| Crystal | Symmetry | System | Theory | Remark | Result |
|---|---|---|---|---|---|
| Bi3SbTe6 | R-3m | P replacing Te (P_{Te}), at the 6c position of the ordered alloy, a site surrounded by 3 Bi at 3.07 Å on average, with chemical potentials set to their elemental values | rev-vdW-DF2 with HSE06 band edges | not checked against measurements | defect formation enthalpy with the Fermi energy at midgap 0.92 eV; q minimizing the formation energy E_f(q) at E_F = E_g/2 above the VBM -1 e |
| WS2, 5 layers, AbA CaC AcA BaB AbA stacking | - | stacking order: bottom → top, anions: uppercase | optB86b-vdW | not checked against measurements; this method probably binds layers somewhat too strongly | interlayer binding energy per interface 25.25 meV Å⁻² |
| the aqueous cleavage of the Ge-Ge bond of Ge(GeH3)(OH)2-GeH3 (a cluster model of germanium) by water | - | 2 further explicit waters, in pure water, an alternative to the lowest path found, direct path with no adduct | ωB97M-V/SMD//B3LYP-D4 | this method missed its lab check; ωB97M-V's barriers for Ge and SiGe are far above those from measured etch rates | overall free-energy barrier ΔG‡ (25 °C, largest climb from the reactants or any earlier minimum) 148.1 kJ mol⁻¹ |
| HfZrO4 | Pc | Ga-H pair (Ga_{Hf}–H_{i}), polar orthorhombic phase, Hf and Zr in alternate (001) planes, charge +1, spin 1/2, about C1 symmetry, nucleus: Ga with 5 O at 1.92 to 2.01 Å and 1 H at 2.15 Å, part of the defect, 2.5 Å from the atom with the most spin | DFT-HSE06 | a lower, rearranged state exists; the isotropic part lacks core polarization | ⁶⁹Ga A-tensor eigenvalue of least magnitude -29.1 MHz; ⁶⁹Ga principal hyperfine coupling constant (second largest in magnitude) -31.8 MHz; ⁶⁹Ga A-tensor eigenvalue of largest magnitude -32.1 MHz |
| Zn2SnO4 (P4122) with 12.5% W substitution for Sn (1.5×10²¹ cm⁻³) | - | without spin-orbit coupling, periodic arrangement of neutral dopant atoms, undoped bulk r2SCAN cell dimensions | HSE06 on r2SCAN geometries | this method missed its lab check; other states lie between the host-like edges | computed ΔE_g on doping (host-like band edges) 0.147 eV |
| GaAs(110), with one OH on each top Ga and one H on each top As | - | etch step *Ga + *AsH + HF(g) + H2O(g) → *Ga-F + *AsH-H + H2O(g) (HF splitting its H-F bond over Ga and AsH, with H2O as the proton's relay), 1.35 nm² cell | RPBE//r2SCAN+rVV10 | not checked against measurements; the surface is metastable, as it has a lower form | joint adsorption energy of both molecules prior to reaction, with negative values for bound states -0.67 eV; reaction energy at infinite separation of both reactants and products 0.24 eV |
| individual Au adatom on Ag(111) at +1.5% (tensile) in-plane biaxial strain | - | - | transition-state theory on RPBE with r2SCAN+rVV10's prefactor | not checked against measurements; only a scale, as the barrier is under 3 kT | hopping rate per path in the easiest direction at 100 °C 9.3e+10 s⁻¹; hopping rate per path in the easiest direction at 250 °C 1.9e+11 s⁻¹; hopping rate per path in the easiest direction at 400 °C 2.9e+11 s⁻¹ |
| initially bare Ir(100), after adsorbing 10.2 O per nm² | - | removal of one surface atom as Ir(g), 1.18 nm² cell | r2SCAN+rVV10 | not checked against measurements; a rebuilt layer, which a real surface needn't reach; an upper bound | removal energy at the easiest site found, with any ligands taken from the surface 8.81 eV |
| Sn–O scission reaction between HF and a water-solvated tin silicate cluster (SnF3-OSi(OH)3) | - | with 3 extra explicit water molecules and 1 M etchant, route where the new group first attaches to the metal | ωB97M-V/C-PCM//B3LYP-D4 | this method missed its lab check; includes the metal's uptake of water; the metal may hold too few waters; forms with a further bridge, which can be much lower, were left out | Gibbs energy ΔG of the post-reactive complex relative to the reactants at infinite separation (25 °C) -128.4 kJ mol⁻¹ |
| diffusion of the pair of substitutional S and a vacancy on Si sites along the (103)[010] symmetric tilt grain boundary in C11b WSi2 | - | - | DFT-r2SCAN | not checked against measurements | activation energy for migration along [010] 1.95 eV; activation energy for migration along [-301] 2.47 eV; lowest activation energy for migration along the boundary minus that in the bulk 0.67 eV; migration barrier in the easiest direction minus the bulk's, plus the segregation energy -0.56 eV |
| HfO2(-111) (monoclinic, hydroxylated, terminal OH 2.3/nm², bridging OH 2.3/nm²) | - | band of the bend of OH bonded to two Hf (the 4th highest in wavenumber of 5 such; one mode per cell) at the reacting site before the step O-H* + RuCp2 → O-Ru(C5H5)* + CpH, 1.3 nm² per periodic cell | DFT-PBEsol | not checked against measurements | surface-normal component of the infrared intensity per cell 65 km/mol |
| initial complex formed between Sn(CH3)3(OH) and H2O in the gas phase before protolytic cleavage to Sn(CH3)2(OH)2 and CH4 | - | multiplicity = 1 | ωB97X-D3(BJ) | - | r_H–C (bond formed during the reaction) 3.35 Å; Mayer bond order (MBO) of the H–C bond created during the reaction 0.00 |
| the gas-phase abstraction SiH2I2 + NH2 → SiHI2 + NH3 | - | - | CCSD(T)//ωB97X-D3(BJ) | - | heat of reaction ΔH at 298 K -80.8 kJ mol⁻¹ |
| α-quartz SiO2 | - | vacancy-H pair (V_{Si}–H_{i}), μ_tot(q = -2) = 1 μB, μ_tot(q = -3) = 0 μB, q = -2 in a metastable atomic configuration | DD-r2SCAN | one charge is never the lowest (negative U); an unsure charge correction | configuration coordinate displacement ΔQ for the -2/-3 transition 2.44 amu^½ Å; largest atomic displacement between the -2 and -3 charge states 0.26 Å |
| OH-covered β-Ga2O3(010) (terminal hydroxyl density 5.8 nm⁻², bridging hydroxyl density 5.8 nm⁻²) | - | Ga atom (in CH4GaO; bonded to O and C, and to 2 O of the surface) of the adsorbed product of the step O-GaMe2* + H2O → O-GaMe(OH)* + CH4 (earlier: GaMe3 binds at O-H and loses Me as CH4), adsorption density 0.73 nm⁻² | HSE06 ΔSCF on r2SCAN+rVV10 geometries | its lab check passed, but had no case like this; the product may have lower forms | E_B(Ga 2p3/2) − E_B(substrate Ga 2p3/2) 0.42 eV |
| clean (0001) surface of ruthenium | - | band of the scissor of CH2 bonded to C and Zn (one mode per cell) at the reacting site before the step ZnEt* → Zn* + Et* (earlier: ZnEt2 dissociates at its bond to Et), 1.0 nm² per periodic cell | r2SCAN+rVV10 | not checked against measurements | surface-normal component of the infrared intensity per cell 0.3 km/mol |
| In-Zn-O in the amorphous phase (In:Zn at. ratio 1:5) | - | 14 O atoms (those within 4 Å of the defect) at an O vacancy holding one H (charge -1; as H on metal; the missing O was bonded to 1 In and 3 Zn; nearest metals Zn at 1.9 Å, Zn at 2.0 Å, Zn at 2.1 Å, In at 2.6 Å and Zn at 3.1 Å) | DFT-r2SCAN | not checked against measurements; a learned potential made the glass; metals trap two of the electrons, and in HSE06 such forms are almost never as stable as charge +1; without the cell's charged background, about 0.2 eV higher per unit of positive charge | average initial-state O 1s BE shift vs. the same atoms in the defect-free cell 0.06 eV |
| reaction Co(iPr-amd)2(g) + 4 SiH3Cl(g) → CoSi2(s) + 2 CH3CH(CH3)NCCH2(g) + 2 SiCl2(g) + 2 CH3CN(g) + C2H4(g) + 9 H2(g) | - | iPr-amd: N,N'-diisopropylacetamidinate | rev-vdW-DF2 | this method missed its lab check, putting depositions too far uphill | reaction energy from total electronic energies 7.05 eV; reaction free energy at 200 °C with each gas at 1 bar -1.74 eV; reaction free energy at 300 °C with each gas at 1 bar -3.29 eV; reaction free energy at 400 °C with each gas at 1 bar -4.85 eV |
| baddeleyite (ZrO2) | - | Hf-N pair (Hf_{Zr}–N_{O}), charge 0, spin 1/2, on the O site with 3 Zr at a mean 2.09 Å, about C1 symmetry, nucleus: Hf with 6 O at 2.04 to 2.24 Å and 1 N at 2.11 Å, part of the defect, 2.11 Å from the atom with the most spin | r2SCAN on HSE06 geometries | this charge is never the stable one | net unpaired spin inside the atomic Voronoi polyhedron -0.005 electrons |
| W(110), with half a layer of O in threefold hollows (2×1) | - | N atom (in C6H18N3Ti; bonded to 2 C and Ti, and to W of the surface) of the adsorbed product of the step Ti(NMe2)4 → Ti(NMe2)3* + NMe2*, coverage 0.88 per nm² | RPBE ΔSCF on r2SCAN+rVV10 geometries | not checked against measurements; the product may have lower forms | N 1s BE shift vs. N bonded to 2 C and Ti in Ti(NMe2)4(g) (adsorbate-free surface WF added) 0.42 eV |
| Pca2_1 ZrO2:(La,Sc) with 6.25% La and 6.25% Sc on the cation sublattice and 3.12% charge-compensating V_O on the O sublattice | - | σ = 0, single SQS configuration, Zr28La2Sc2O62 | r2SCAN+rVV10 | a more distorted form of the stress-free polar phase is lower | crystal volume per cation-sublattice site 34.54 Å³; average polar anion displacement relative to the fluorite structure 0.251 Å |
| In-Ga-O in the amorphous phase (In:Ga at. ratio 2:1) | - | H atom (neighbours Ga at 1.68 Å (which has 4 O), In at 1.90 Å (5 O); nearest O at 2.30 and 2.40 Å) at interstitial H (charge -1; as H on metal; nearest metals Ga at 1.7 Å, In at 1.9 Å, Ga at 3.0 Å, In at 3.2 Å and In at 3.4 Å) | DFT-r2SCAN | such values missed their lab check, which had only other elements; a learned potential made the glass; the structure isn't a minimum in HSE06; usually not the lowest form at this charge | ²H quadrupole coupling constant C_Q 0.061 MHz; asymmetry parameter of the nuclear quadrupole interaction 0.41 |
| (111) face of bare nickel | - | ordered monolayer of the thiol C6H6S (R-SH → RS* + ½ H2, R = phenyl), coverage 4.81 molecules nm⁻², 2 per surface cell | rev-vdW-DF2 | this kind of calculation missed its lab check; such tilts were far too large | average inclination of the tails to the substrate normal 26 degrees |
| V2AlC | P63/mmc | Sb replacing C (Sb_{C}) | PBEsol on r2SCAN geometries | not checked against measurements | defect formation energy of dissolved Sb, carbon chemical potential from diamond, Sb from its bulk 8.28 eV |